Compound; Case; Functional; Remark; Shortest edge of the pseudocubic cell [Å]; Middle edge of the pseudocubic cell [Å]; Longest edge of the pseudocubic cell [Å]
antipolar orthorhombic Pbca ZrO2 with a strontium cation fraction of 3.12% and a compensating oxygen-vacancy concentration of 1.56% of O sites; clamped to the polar phase's (111) plane at -1% biaxial strain, in its own lowest orientation, one quasi-random Zr31SrO63 cell; r2SCAN+rVV10; not checked against measurements; 5.031; 5.094; 5.256
Si-doped tetragonal ZrO2 (P42/nmc) with 3.12% of the cation sites substituted; stress-free, one quasi-random Zr31SiO64 cell; r2SCAN+rVV10; not checked against measurements; 5.074; 5.074; 5.190
tetragonal (P42/nmc) Hf0.5Zr0.5O2 with Ge on 6.25% of the cation sites; clamped to the polar phase's (111) plane at -1% biaxial strain, in its own lowest orientation, one quasi-random Hf15Zr15Ge2O64 cell; r2SCAN; "not checked against measurements; the tetragonal cell is distorted, and is tetragonal only on average"; 5.076; 5.107; 5.246
O-deficient, Ba-doped monoclinic HfO2 (P21/c), 6.25% of cation sites holding Ba and 3.12% of O sites empty for charge neutrality; stress-free, one quasi-random Hf30Ba2O62 cell; HSE06; not checked against measurements; 5.150; 5.168; 5.382
monoclinic (P21/c) Hf0.5Zr0.5O2 with Ti on 12.5% of the cation sites; stress-free, one quasi-random Hf14Zr14Ti4O64 cell; PBEsol; not checked against measurements; 5.072; 5.159; 5.257
Si-doped tetragonal Hf0.5Zr0.5O2 (P42/nmc) with 6.25% of the cation sites substituted; clamped to the polar phase's (111) plane at 0% biaxial strain, in its own lowest orientation, one quasi-random Hf15Zr15Si2O64 cell; LDA; "not checked against measurements; the tetragonal cell is distorted, and is tetragonal only on average"; 4.997; 5.022; 5.173
oxygen-deficient antipolar Pbca Hf0.5Zr0.5O2 with cation fractions of 6.25% Al and 6.25% Ga compensated by vacancies at 3.12% of the oxygen positions; stress-free, one quasi-random Hf14Zr14Al2Ga2O62 cell; r2SCAN+rVV10; not checked against measurements; 5.012; 5.042; 5.172
O-deficient, Ca-doped monoclinic ZrO2 (P21/c), 3.12% of cation sites holding Ca and 1.56% of O sites empty for charge neutrality; clamped to the polar phase's (001) plane at +3% biaxial strain, in its own lowest orientation, one quasi-random Zr31CaO63 cell; LDA; not checked against measurements; 5.078; 5.171; 5.370
HfO2 in the antipolar Pbca structure with a cation-site Si doping level of 6.25%; clamped to the polar phase's (001) plane at -3% biaxial strain, in its own lowest orientation, one quasi-random Hf30Si2O64 cell; PBEsol; not checked against measurements; 4.838; 5.107; 5.213
t-phase (P42/nmc) ZrO2 with La and Ge dopants on 6.25% and 3.12% of the cation sites and compensating vacancies on 1.56% of the O sublattice; stress-free, one quasi-random Zr29La2GeO63 cell; r2SCAN; not checked against measurements; 5.131; 5.139; 5.228
O-deficient, Mg-doped monoclinic HfO2 (P21/c), 3.12% of cation sites holding Mg and 1.56% of O sites empty for charge neutrality; clamped to the polar phase's (111) plane at +2% biaxial strain, in its own lowest orientation, one quasi-random Hf31MgO63 cell; LDA; not checked against measurements; 4.892; 5.041; 5.259
polar Pca2₁ phase of HfO2 with 3.12 cat.% Ca and compensating vacancies on 1.56% of O sites; clamped to the polar phase's (111) plane at +1% biaxial strain, in its own lowest orientation, one quasi-random Hf31CaO63 cell; r2SCAN+rVV10; not checked against measurements; 5.044; 5.079; 5.258
oxygen-deficient antipolar Pbca ZrO2 with cation fractions of 6.25% Al and 3.12% Ge compensated by vacancies at 1.56% of the oxygen positions; stress-free, one quasi-random Zr29Al2GeO63 cell; LDA; not checked against measurements; 4.969; 4.996; 5.171
Gd-doped tetragonal (P42/nmc) Hf0.5Zr0.5O2 with Gd on 6.25% of cation sites and compensating vacancies on 1.56% of O sites; stress-free, one quasi-random Hf15Zr15Gd2O63 cell; PBEsol; not checked against measurements; 5.086; 5.094; 5.159
P21/c monoclinic Hf0.5Zr0.5O2 with 12.5% Gd and 6.25% Ce cation-site substitution and 3.12% compensating O-site vacancies; stress-free, one quasi-random Hf13Zr13Gd4Ce2O62 cell; r2SCAN; not checked against measurements; 5.216; 5.249; 5.377
O-deficient, La-doped monoclinic Hf0.5Zr0.5O2 (P21/c), 6.25% of cation sites holding La and 1.56% of O sites empty for charge neutrality; clamped to the polar phase's (001) plane at +1% biaxial strain, in its own lowest orientation, one quasi-random Hf15Zr15La2O63 cell; r2SCAN; not checked against measurements; 5.128; 5.274; 5.351
Sm-doped tetragonal (P42/nmc) ZrO2 with Sm on 12.5% of cation sites and compensating vacancies on 3.12% of O sites; stress-free, one quasi-random Zr28Sm4O62 cell; LDA; not checked against measurements; 5.086; 5.091; 5.108
P21/c monoclinic phase of ZrO2 with Mg dopants on 3.12% of cation sites and W co-dopants on 3.12%; stress-free, one quasi-random Zr30MgWO64 cell; r2SCAN; not checked against measurements; 5.144; 5.210; 5.325
Lu-doped tetragonal (P42/nmc) ZrO2 with Lu on 6.25% of cation sites and compensating vacancies on 1.56% of O sites; clamped to the polar phase's (001) plane at 0% biaxial strain, in its own lowest orientation, one quasi-random Zr30Lu2O63 cell; PBEsol; not checked against measurements; 5.061; 5.073; 5.261
t-phase (P42/nmc) Hf0.5Zr0.5O2 with La and Sc dopants on 6.25% and 6.25% of the cation sites and compensating vacancies on 3.12% of the O sublattice; stress-free, one quasi-random Hf14Zr14La2Sc2O62 cell; r2SCAN+rVV10; not checked against measurements; 5.117; 5.119; 5.155
monoclinic P21/c HfO2 with 6.25% La substitution on the cation sublattice and, on the O sublattice, 1.56% charge-compensating plus 3.12% uncompensated vacancies; stress-free, one quasi-random Hf30La2O61 cell; PBEsol; not checked against measurements; 5.101; 5.205; 5.266
P21/c monoclinic phase of ZrO2 with Y dopants on 3.12% of cation sites and V co-dopants on 3.12%; stress-free, one quasi-random Zr30YVO64 cell; r2SCAN+rVV10; not checked against measurements; 5.134; 5.215; 5.318
O-deficient, Ba-doped monoclinic Hf0.5Zr0.5O2 (P21/c), 3.12% of cation sites holding Ba and 1.56% of O sites empty for charge neutrality; clamped to the polar phase's (111) plane at +2% biaxial strain, in its own lowest orientation, one quasi-random Zr16Hf15BaO63 cell; PBEsol; not checked against measurements; 4.957; 5.131; 5.327
antipolar orthorhombic Pbca Hf0.5Zr0.5O2 with a magnesium cation fraction of 3.12% and a compensating oxygen-vacancy concentration of 1.56% of O sites; clamped to the polar phase's (111) plane at 0% biaxial strain, in its own lowest orientation, one quasi-random Zr16Hf15MgO63 cell; r2SCAN; not checked against measurements; 5.037; 5.090; 5.257